Simulation summary

| Formula | Space group | Theory | Result |
|---|---|---|---|
| Y2In3Sn3 | Pmmm, orthorhombic | r2SCAN | net moment 0.0 μB per atom |
| Cu2AlBSe4 | Pc, monoclinic | r2SCAN | volume 19 Å³ per atom |